formula; symmetry; system; method; vacuum work function [eV]
Al2PSb; R3m; (11-20) surface, 6.2 Å film; DFT-PBEsol; 5.1